DFT results

cubic ZrHfSrBaO6 (space group F-43m) | DFT-r2SCAN (remark: doubtful: the cell and its end members may not have kept one structure) | energy of mixing ΔE_mix (reference states: BaSrHf2O6 and BaSrZr2O6, both in space group Fm-3m) -0.219 meV/atom